Q: What does DFT (PBEsol) give for the (100) surface of Sc2RuZn4 (space group P4/nmm) (6.7 Å film)?
A: The work function Φ is 4.0 eV.

Q: What does DFT (PBEsol) give for the (1 1 0) Co1 Pd1 V2 surface (space group P4/mmm, tetragonal) (7.4 Å thick layer)?
A: The surface formation energy is 2.6 J/m2.

Q: What does DFT (PBEsol) give for Ag2 Al1 Y3 (space group P4/mmm, tetragonal)?
A: The atomic volume is 23 Å³/atom.

Task: estimate the DFT (r2SCAN) result for a P dopant on a N site (next to 3 Hf and 3 Zr) in C3 Hf3 N1 Zr1 (space group Cm, monoclinic) (1 of 6 replaced) (remark: doubtful).
Answer: energy of substitution 2.6 eV

Task: estimate the DFT (PBEsol) result for a Pt dopant on a Co site in Co1 Ir1 Ti2 (space group R3̄m, rhombohedral) (1 of 8 replaced).
Answer: N(E) within ~0.4 eV of EF 0.912 states/eV per atom, spin polarization near the Fermi level -1.09 %, net spin magnetisation per cell 0.921 μ_B and max. atomic spin moment ms 1.238 μ_B

Task: estimate the HLE17 result for a P dopant on an O site (site 1 of 5) in Al1 O5 Sc1 Ti1 (space group Cmc2₁, orthorhombic) (1 of 30 replaced).
Answer: net spin magnetisation per cell 1 μ_B and max. atomic spin moment ms 0.459 μ_B

Task: estimate the DFT (PBEsol) result for the (1 1 0) Mg1 Mn1 Pt1 Rh1 surface (space group F4̄3m, cubic) (6.5 Å thick layer).
Answer: N(E) within ~0.2 eV of EF 0.773 states/eV per atom, spin polarization near the Fermi level 36.84 % and max. atomic spin moment ms 3.866 μ_B

Q: What does DFT (r2SCAN) give for Bi4 Pd1 Rh1 (space group P4/mmm, tetragonal)?
A: The elastic constant C33 is 131.3 GPa, the elastic constant C44 is 17.06 GPa, the νH is 0.374, the speed of sound (longitudinal, polycrystalline) is 3.235 km/s, the S-wave velocity of the polycrystalline material is 1.453 km/s and the Debye temperature from elastic wave velocities is 165.5 K.

Task: estimate the DFT (PBEsol) result for a Ni dopant on a Pt site in Ag1 La1 Pt4 (space group F4̄3m, cubic) (1 of 16 replaced).
Answer: N(E) within ~0.4 eV of EF 0.603 states/eV per atom

Q: What does DFT (PBEsol) give for Ru1 Ti2 (space group Fmmm, orthorhombic)?
A: The computed energy band gap is 0.0 eV.

Task: estimate the hybrid DFT (HSE06) result for the (100) surface of MoIr8 (space group I4/mmm) (16.3 Å film) (remark: doubtful: it includes the strain energy of another functional's geometry).
Answer: surface formation energy 3.4 J/m2

Task: estimate the MACE-MPA-0+D3(BJ) (machine-learned potential) result for As2 Ge3 P1 (space group C2/m, monoclinic).
Answer: Hill shear modulus 28.64 GPa, Young's modulus (Voigt–Reuss–Hill average) 72.38 GPa and νH 0.264

Task: estimate the MACE-MPA-0 (machine-learned potential) result for Cs2 H4 Pd1 (space group P4₂/mnm, tetragonal).
Answer: atomic volume 25 Å³/atom

Task: estimate the DFT-LDA result for the (0 0 1) Sn1 Ti2 surface (space group I4/mmm, tetragonal) (9.0 Å thick layer).
Answer: surface formation energy 3.0 J/m2

Task: estimate the DFT (r2SCAN) result for a Cu dopant on an Ag site in Ag1 Au3 (space group Cmmm, orthorhombic) (1 of 8 replaced).
Answer: N(E) within ~0.4 eV of EF 0.255 states/eV per atom

Task: estimate the DFT (r2SCAN) result for the (10-10) surface of La6GaSb2 (space group P-62m) (7.4 Å film).
Answer: work function Φ 2.6 eV

Q: What does DFT (r2SCAN) give for a Cu dopant on a Si site in HP3-SiS₂ (1 of 8 replaced)?
A: The unit-cell parameter a is 5.604 Å, the lattice constant c is 8.493 Å, the doped-site bond distance d_avg, averaged over the 4 nearest neighbours is 2.213 Å and the change in cell volume per atom is -0.234 %.

Q: What does DD-r2SCANH give for a neutral Ga vacancy defect (site 2 of 2) in ordered Ga₀.₇₅Al₀.₂₅N (space group I4̄2m, tetragonal) (32-atom supercell) (remark: doubtful)?
A: The net spin magnetisation per cell is 0.500 μ_B and the max. atomic spin moment ms is 0.095 μ_B.

Task: estimate the DFT (r2SCAN) result for a neutral C-on-S antisite in C1 S1 Y2 (space group R3̄m, rhombohedral) (28-atom supercell, elemental reference states).
Answer: formation energy 6.7 eV

Q: What does TASK give for Br4 Mo1 (space group C2/m, monoclinic)?
A: The max. atomic spin moment ms is 1.012 μ_B.

Q: What does DFT (r2SCAN) give for I substituting for Te (site 3 of 4) in Hg3SeTe2 (space group P3m1) (1 in 16)?
A: The computed HOMO-LUMO gap is 0.000 eV.

Q: What does DFT (r2SCAN) give for a neutral Ni-on-Co antisite in Co3 Fe1 Ni3 (space group P6₃/m, hexagonal) (28-atom supercell)?
A: The N(E) within ~0.4 eV of EF is 0.654 states/eV per atom, the spin polarization near the Fermi level is -58.56 %, the net spin magnetisation per cell is 40.05 μ_B and the max. atomic spin moment ms is 3.025 μ_B.

Q: What does DFT (r2SCAN) give for the (1 0 0) Ir1 Rh2 Zn1 surface (space group I4/mmm, tetragonal) (7.6 Å thick layer)?
A: The N(E) within ~0.2 eV of EF is 1.019 states/eV per atom.

Q: What does r2SCAN+rVV10 give for the (1 1 1) N1 Ni6 Zn2 surface (space group Fm3̄m, cubic) (16.6 Å thick layer) (remark: doubtful: it includes the strain energy of another functional's geometry)?
A: The surface formation energy is 2.2 J/m2.

Task: estimate the DFT (r2SCAN) result for Pd4 Se1 (space group P4̄2₁c, tetragonal).
Answer: N(E) within ~0.4 eV of EF 0.532 states/eV per atom

Q: What does r2SCAN+D3(BJ)-ATM give for the (0 1 0) Ca2 O4 V1 surface (space group Pbam, orthorhombic) (13.7 Å thick layer)?
A: The surface formation energy is 1.6 J/m2.

Q: What does r2SCAN+D3(BJ) give for ordered GaTe₀.₂₅Se₀.₇₅ (space group Pmn2₁, orthorhombic)?
A: The computed largest eigenvalue gap in the neighborhood of the Fermi level is 1.170 eV and the computed HOMO-LUMO gap is 1.170 eV.

Q: What does SOGGA11 give for an Al dopant on a Hg site (site 2 of 2) in ordered Cd₀.₂₅Hg₀.₇₅Te (space group P4̄m2, tetragonal) (1 of 12 replaced)?
A: The energy of substitution is -0.1 eV.

Q: What does DFT (r2SCAN) give for Li2 Se2 Sr1 (space group P3̄m1, trigonal)?
A: The atomic volume is 23 Å³/atom.

Q: What does DFT (r2SCAN) give for Ca substituting for Zr in monoclinic ZrO2 (space group P21/c) (1 in 8)?
A: The net spin magnetisation per cell is 2 μ_B and the max. atomic spin moment ms is 0.596 μ_B.

Task: estimate the DFT (r2SCAN) result for the (1 0 1) Hf2 Ir3 Mg1 surface (space group P4/mmm, tetragonal) (6.0 Å thick layer).
Answer: N(E) within ~0.2 eV of EF 0.588 states/eV per atom

Experimentally, ReO3 (Pm-3m) has a band gap of 0 eV (metallic, no gap).
Q: What does hybrid DFT (HSE06) give for cubic ReO₃?
A: The computed energy band gap is 0.0 eV.